Computed values

RuCoAl (F-43m, cubic), neutral point defect Va<sub>Co</sub>, cell size N<sub>atoms</sub> = 24
functional: PBEsol
D(E) averaged from about 0.4 eV below to about 0.4 eV above E<sub>F</sub>: 0.992 states/eV per atom
spin polarisation near the Fermi level: -4.74 %
total spin magnetic moment of the cell: 15.52 μ_B
highest spin magnetic moment among all atomic sites: 1.597 μ_B